Simulation summary

We ran HSE06@PBE on low quartz (silica) and found that its theoretical widest band gap in the vicinity of the Fermi level is 7.673 eV and its theoretical occupied-unoccupied gap is 7.673 eV. As measured, it has a band gap of 9.0 eV (quartz, approximate).